With PBEsol (partly with r2SCAN force constants) + T-matrix and Boltzmann transport, we obtain for H on O's site in β-Ga2O3 [C2/m] (threefold (two tetrahedral Ga neighbors) O site, charge +1, no free-carrier scattering, averaged over directions) (remark: the same calculation in r2SCAN missed its lab check on dopants that give free carriers; the defect's scattering is probably a little low) a phononic thermal conductivity at 300 K with 1 × 10¹⁷ defects per cubic centimeter of 17.0 W m⁻¹ K⁻¹, a lattice thermal conductivity at 300 K for a defect concentration of 1 × 10¹⁸ cm⁻³ of 16.9 W m⁻¹ K⁻¹, a κ_ph (T = 300 K, n_def = 1 × 10¹⁹ cm⁻³) of 16.8 W m⁻¹ K⁻¹, a lattice heat conductivity for 1 × 10²⁰ defects per cubic centimetre at 300 K of 15.4 W m⁻¹ K⁻¹ and a lattice thermal conductivity at 300 K for a defect concentration of 1 × 10²¹ cm⁻³ of 10.7 W m⁻¹ K⁻¹.

With r2SCAN + T-matrix and Boltzmann transport, we obtain for Be_Ga in cubic GaAs ([defect] = 1×10²⁰ cm⁻³, q = -1, ignoring scattering from mobile carriers) (remark: this method missed its lab check on dopants that give free carriers; the defect's scattering is probably a little low) a κ_L (300 K, defect IFC perturbation only) of 39.0 W m⁻¹ K⁻¹.

With HSE06 (partly with r2SCAN force constants) + T-matrix and Boltzmann transport, we obtain for F_C in cubic C [Fd-3m, cubic] (defect charge +2, spin moment 1 μ_B, 1×10²⁰ defects per cm³, phonon-electron scattering not included) (remark: the same calculation in r2SCAN missed its lab check on dopants that give free carriers; leaves out scattering by the defect's spin or reorientation; from a small supercell, whose images affect the defect strongly) a κ_lat at 300 K with boundary scattering (L = 20 nm) of 62.0 W m⁻¹ K⁻¹, a κ_lat at 300 K with boundary scattering (L = 100 nm) of 159 W m⁻¹ K⁻¹ and a κ_lat at 300 K with boundary scattering (L = 1000 nm) of 296 W m⁻¹ K⁻¹.

With PBEsol (partly with r2SCAN force constants) + T-matrix and Boltzmann transport, we obtain for C_Mg in rock-salt MgO (1E20 defects/cm3 of charge +2, C relaxes away from the ideal site, phonon scattering by carriers not included) (remark: the same calculation in r2SCAN missed its lab check on dopants that give free carriers; the defect's scattering is probably a little low) a κ_L (300 K, defect IFC perturbation only) of 34.9 W m⁻¹ K⁻¹.

With r2SCAN + T-matrix and Boltzmann transport, we obtain for Sb_C in 3C-SiC [F-43m, cubic] ([defect] = 1×10²⁰ cm⁻³, q = +1, ignoring scattering from mobile carriers) (remark: this method missed its lab check on dopants that give free carriers; the defect's scattering is probably a little low; may not be converged in the phonon mesh) a κ_L (300 K, defect IFC perturbation only) of 318 W m⁻¹ K⁻¹.

Calculations on La_Al in alpha-Al2O3 (1 x 10^20 uncharged defects per cm³, lanthanum relaxed away from the ideal site, mean over crystal directions) with PBEsol (partly with r2SCAN force constants) + T-matrix and Boltzmann transport (remark: the same calculation in r2SCAN missed its lab check; may not be converged in the phonon mesh) yield a lattice thermal conductivity at 300 K with defect scattering from the mass difference only of 27.2 W m⁻¹ K⁻¹ and a κ_L (300 K, defect IFC perturbation only) of 30.1 W m⁻¹ K⁻¹.

Calculations on a vacancy on Ga's site in ZnInGaO4 [R3m] (ordered model, charge -3, no free-carrier scattering, 1e20 defects/cm³) with r2SCAN + T-matrix and Boltzmann transport (remark: this method missed its lab check on dopants that give free carriers; the defect's scattering is probably a little low; the real, disordered material conducts heat much less well; a lower structure may have been missed; this charge state may not be the stable one) yield a 300 K lattice thermal conductivity k_⊥c of 18.3 W m⁻¹ K⁻¹ and a lattice thermal conductivity along the c axis at 300 K of 14.8 W m⁻¹ K⁻¹.

With PBEsol (partly with r2SCAN force constants) + T-matrix and Boltzmann transport, we obtain for Te on Si's site in diamond cubic Si [Fd-3m] (charge +1, 1 unpaired electron, no free-carrier scattering) (remark: the same calculation in r2SCAN missed its lab check on dopants that give free carriers; leaves out scattering by the defect's spin or reorientation; rough, as it's largely extrapolated to long waves; from a small supercell, whose images affect the defect strongly; sensitive to a small gap between the defect's levels) a lattice thermal conductivity at 300 K for a defect concentration of 1 × 10²¹ cm⁻³ of 18.2 W m⁻¹ K⁻¹.

Calculations on Ti_Al in 2H-AlN (charge state +1, free-carrier scattering neglected, directionally averaged) with PBEsol (partly with r2SCAN force constants) + T-matrix and Boltzmann transport (remark: the same calculation in r2SCAN missed its lab check on dopants that give free carriers; the defect's scattering is probably a little low) yield a phononic thermal conductivity at 300 K with 1 × 10¹⁷ defects per cubic centimeter of 312 W m⁻¹ K⁻¹, a lattice thermal conductivity at 300 K for a defect concentration of 1 × 10¹⁸ cm⁻³ of 310 W m⁻¹ K⁻¹, a κ_ph (T = 300 K, n_def = 1 × 10¹⁹ cm⁻³) of 293 W m⁻¹ K⁻¹, a lattice heat conductivity for 1 × 10²⁰ defects per cubic centimetre at 300 K of 210 W m⁻¹ K⁻¹ and a lattice thermal conductivity at 300 K for a defect concentration of 1 × 10²¹ cm⁻³ of 88.4 W m⁻¹ K⁻¹.

Calculations on a vacancy on Sb's site in AlSb [F-43m] (charge +3, no free-carrier scattering) with r2SCAN + T-matrix and Boltzmann transport (remark: this method missed its lab check on dopants that give free carriers; the defect's scattering is probably a little low; rough, as it's largely extrapolated to long waves; a lower structure may have been missed; this charge state may not be the stable one) yield a lattice thermal conductivity at 300 K for a defect concentration of 1 × 10²¹ cm⁻³ of 3.84 W m⁻¹ K⁻¹.

Calculations on gallium vacancies in 3C-GaP ([defect] = 1×10²⁰ cm⁻³, q = -3, ignoring scattering from mobile carriers) with PBEsol (partly with r2SCAN force constants) + T-matrix and Boltzmann transport (remark: the same calculation in r2SCAN missed its lab check on dopants that give free carriers; the defect's scattering is probably a little low; the change in the bonds probably reaches beyond the atoms calculated; from a small supercell, whose images affect the defect strongly; a lower structure may have been missed; this charge state may not be the stable one) yield a κ_lat at 300 K with boundary scattering (L = 20 nm) of 5.22 W m⁻¹ K⁻¹, a κ_lat at 300 K with boundary scattering (L = 100 nm) of 9.38 W m⁻¹ K⁻¹ and a κ_lat at 300 K with boundary scattering (L = 1000 nm) of 16.0 W m⁻¹ K⁻¹.

Calculations on interstitial Mg in cubic BAs [F-43m] (charge +2, no free-carrier scattering, 1e20 defects/cm³) with r2SCAN + T-matrix and Boltzmann transport (remark: this method missed its lab check on dopants that give free carriers) yield a κ_lat at 300 K with boundary scattering (L = 20 nm) of 17.3 W m⁻¹ K⁻¹, a κ_lat at 300 K with boundary scattering (L = 100 nm) of 43.9 W m⁻¹ K⁻¹ and a κ_lat at 300 K with boundary scattering (L = 1000 nm) of 94.2 W m⁻¹ K⁻¹.

With PBEsol (partly with r2SCAN force constants) + T-matrix and Boltzmann transport, we obtain for P_O in monoclinic HfO2 [P2_1/c, monoclinic] (3-fold O site, q = +5, relaxed to an off-site P_i–V_O-like geometry, no phonon–carrier scattering, defect density 1e20 cm⁻³, isotropic average) (remark: the same calculation in r2SCAN missed its lab check on dopants that give free carriers; the host's anharmonic force constants fit less well than usual) a lattice thermal conductivity at 300 K with defect scattering from the mass difference only of 13.0 W m⁻¹ K⁻¹.

Calculations on nitrogen vacancies in wurtzite GaN ([defect] = 1×10²⁰ cm⁻³, q = +1, ignoring scattering from mobile carriers) with PBEsol (partly with r2SCAN force constants) + T-matrix and Boltzmann transport (remark: the same calculation in r2SCAN missed its lab check on dopants that give free carriers; the defect's scattering is probably a little low; a lower structure may have been missed; this charge state may not be the stable one) yield a 300 K lattice thermal conductivity k_⊥c of 91.4 W m⁻¹ K⁻¹ and a lattice thermal conductivity along the c axis at 300 K of 86.7 W m⁻¹ K⁻¹.